The Ag_Cu defect (12-fold site) in cuprostibite (dicopper antimonide) (-1.5% (001) epitaxial strain, dopant fraction 1/16) was studied in PBE, where its density of states within about 0.4 eV of the Fermi level equals 0.307 states/eV per atom. Co3NiSi8 (#69) was studied in PBEsol, where its density of states within about 0.4 eV of the Fermi level equals 0.275 states/eV per atom. Within LDA, the Pt_Ni defect in MoPt2-type VNi2 (25% Pt doping) is found to have a density of states within about 0.4 eV of the Fermi level of 0.795 states/eV per atom. Within PBE, Sr2TiMoO6 (#87) is found to have a density of states within about 0.4 eV of the Fermi level of 0.312 states/eV per atom. The neutral Al_Pt defect in LiPtAl2 (#225) (supercell size: 32 atoms) was studied in optB88-vdW, where its density of states within about 0.4 eV of the Fermi level equals 0.198 states/eV per atom. The Ta_Nb defect in a sheet of NbSSe (25% Ta-doped, at an in-plane biaxial strain of +1%) was studied in PBE (remark: doubtful), where its density of states within about 0.4 eV of the Fermi level equals 0.646 states/eV per atom. Within GFN1-xTB (tight binding), the As_Si defect in ordered Ge0.875Si0.125 (#146) (1/4 substitution) is found to have a density of states within about 0.4 eV of the Fermi level of 0.245 states/eV per atom. Within AM05, Al3S4 (#227) (remark: doubtful) is found to have a density of states within about 0.4 eV of the Fermi level of 0.224 states/eV per atom. The Bi_Te defect (site 4 of 5) in HfPt2SeTe5 (#156) (1/20 substitution) was studied in r2SCAN+rVV10, where its density of states within about 0.4 eV of the Fermi level equals 0.260 states/eV per atom. The neutral V_O defect in CsOs2O6 (#141) (supercell size: 36 atoms) was studied in PBE (remark: doubtful: the average over energy may be far from the value at the Fermi level itself, and can even change the other way), where its density of states within about 0.4 eV of the Fermi level equals 0.543 states/eV per atom. Within rVV10, Ge2InSbTe5 (#156) is found to have a density of states within about 0.4 eV of the Fermi level of 0.339 states/eV per atom. B9GeAl2Sb12 (Cm) (close pair) was studied in PBE+D3(BJ) (remark: doubtful: the cells may differ in a second way, such as a distortion that only some of them made, so their differences needn't come from the stated change), where its density of states within about 0.4 eV of the Fermi level equals 0.162 states/eV per atom. double perovskite Ba2LiOsO6 was studied in revPBE (remark: doubtful), where its density of states within about 0.4 eV of the Fermi level equals 0.386 states/eV per atom. titanium monosilicide (TiSi) (#65) was studied in TPSS, where its density of states within about 0.4 eV of the Fermi level equals 0.596 states/eV per atom. Within PBEsol, Cr substituting for W in tetragonal WSi2 (I4/mmm) (under -1.2% of biaxial strain in the (001) plane, 1 in 9) is found to have a density of states within about 0.4 eV of the Fermi level of 0.146 states/eV per atom. Within PBE, a neutral In vacancy (next to 6 In and 6 Zr) in ZrTiInC (P-6m2) (32-atom cell) is found to have a density of states within about 0.4 eV of the Fermi level of 0.443 states/eV per atom.